Formula, Space group, System, Functional, Remark, Result
P at the bcc Mo Σ5 (310)[001] symmetric tilt GB, -, "substituting for Mo 1.2 Å from the boundary plane, one solute atom per 0.78 nm²", DFT (r2SCAN), this method missed its lab check, segregation energy ΔE_seg from a bulk Mo substitutional site (negative if bound) -1.26 eV
"Al2O3 (amorphous, 7.2 surface F per nm²)", -, "HfCl4 adsorbed, 1.11 nm² cell", transition-state theory on HSE06-D3(BJ)//r²SCAN+rVV10, not checked against measurements; includes a rearrangement of the surface; one patch of a glass that a learned potential made; the slab has a lower form, Arrhenius E_des for intact molecular desorption at 250 °C 1.57 eV; log10 of the molecular desorption rate constant in s⁻¹ at 150 °C -0.8; log10 of the molecular desorption rate constant in s⁻¹ at 250 °C 2.8; log10 of the molecular desorption rate constant in s⁻¹ at 350 °C 5.2; log10 of the molecular desorption rate constant in s⁻¹ at 450 °C 6.9
regular Si-O bond near the interface of Al2O3 on Si(001), -, "0.0 Å into the Si from interface 1, the upper (001) face of Si against Al2O3, total charge 0, reaction: Si-O + H2 → Si-H + H-O", HISS, one path at one site in one model; not checked against measurements, "Ea,fwd 2.53 eV; reverse activation energy 0.72 eV; energy of the final state relative to the initial state 1.81 eV"
"BSG (Si30B8O72, B:Si = 4:15)", -, "one H2 molecule, at one cell's bottleneck, in a ring of 7 Si, 3 B and 10 O atoms, centred 2.49 Å from the nearest atom of the undisturbed glass, closest contact H to O 2.40 Å", rev-vdW-DF2 on r²SCAN+rVV10 geometries, "not checked against measurements; the glass is a bond-switching model; one of the path's saddles is unconfirmed, so the barrier may be too low", "activation energy for permeation, from the gas phase to the top of the easiest path through the glass 0.13 eV; ETS − E_min for diffusion (TS: highest point of the easiest path through the glass, min: lowest-energy site) 0.27 eV"
amorphous InGaZnO4 cooled from the melt at 270 K/ps, -, "O atom (bonded to 2 Ga and 1 Zn; 1.92 Å from the defect) at interstitial H (charge +1; as a hydroxyl; nearest metals Zn at 2.4 Å, Zn at 2.6 Å, In at 2.7 Å, Ga at 3.0 Å and In at 3.0 Å)", LAK on r²SCAN geometries, such values missed their lab check; a learned potential made the glass; includes a lasting rearrangement of the glass, ¹⁷O quadrupolar coupling constant C_Q 3.75 MHz
gas-phase reaction of Ni(PF3)3 with H2 giving the oxidative-addition product NiH2(PF3)3, -, -, ωB97M-V//ωB97X-D3(BJ), "this method missed its lab check on transition metals' reaction enthalpies; a species has a lower, rearranged form", ΔrH(298 K) 1.8 kJ/mol; Gibbs free energy of reaction at 100 °C and 1 bar 49.1 kJ/mol; Gibbs free energy of reaction at 200 °C and 1 bar 61.9 kJ/mol; Gibbs free energy of reaction at 300 °C and 1 bar 74.7 kJ/mol; Gibbs free energy of reaction at 400 °C and 1 bar 87.6 kJ/mol
gas-phase dissociative ionization e⁻ + SiCl2(OMe2) → SiCl(OMe2) + Cl⁺ + 2 e⁻, -, -, ωB97M-V//ωB97X-D3(BJ), not checked against measurements, thermochemical threshold Eth(0 K) 17.52 eV
PSG with a 1:8 P:Si atomic ratio (modeled as Si32P4O74), -, "one triplet O2 molecule, at one cell's lowest site, centred 2.73 Å from the nearest atom of the undisturbed glass, closest contact O to O 2.78 Å", r²SCAN on r²SCAN+rVV10 geometries, not checked against measurements; the glass is a bond-switching model; the search can miss sites where the gas takes an electron or reacts, "solution energy E_sol (gas-phase reference, negative = bound) -0.04 eV"
HfRuP, P-62m, -, RPBE, not checked against measurements; the lattice has imaginary phonons at 295 K in one or more functionals, "areal ballistic conductance for transport normal to the (0001) plane 0.728 ×10¹⁵ S/m²; areal ballistic conductance for transport normal to the (10-10) plane 0.266 ×10¹⁵ S/m²; areal ballistic conductance for transport normal to the (11-20) plane 0.267 ×10¹⁵ S/m²; areal ballistic conductance for transport normal to the (10-11) plane 0.631 ×10¹⁵ S/m²; ballistic conductance per area, mean over all planes 0.464 ×10¹⁵ S/m²"
elementary step CH3C(CH)CHC(CH2)CH2* + * → CH3C(C)CHC(CH2)CH2* + H* on Ru(10-15), -, -, harmonic transition-state theory on r²SCAN+rVV10//rev-vdW-DF2, the same calculation in rev-vdW-DF2 missed its lab check on barriers, "200 °C forward rate constant, log10(k/s⁻¹) 13.0; 300 °C forward rate constant, log10(k/s⁻¹) 13.1; 400 °C forward rate constant, log10(k/s⁻¹) 13.1; log₁₀(k_−1/s⁻¹), reverse step, per site with θ = 1 for each reacting adsorbate, T = 300 °C 4.5"
clean (-111)-oriented slab of monoclinic HfO2, -, "reaction Hf* + NbCl5(g) → [1 Nb in Hf's place, with 1 Cl adsorbed]* + HfCl4(g) at a top Hf atom (originally bonded to 6 O), 1.31 nm² cell", HSE06-D3(BJ)//r²SCAN+rVV10, not checked against measurements, conversion energy ΔE_conv -1.21 eV
aqueous-phase deprotonation [Ru(C3H4N2)(H2O)5]³⁺ → [Ru(C3H4N2)(OH)(H2O)4]²⁺ + H⁺, -, "ligand, in any protonation state: pyrazole", LC-ωPBE-D3(BJ)/SMD//B3LYP-D4 with no outer waters and a literature proton hydration energy, the same calculation in ωB97M-V/SMD missed its lab check; the method's mean absolute error on like measurements is 4.1 log units, −log Ka at 25 °C -2.8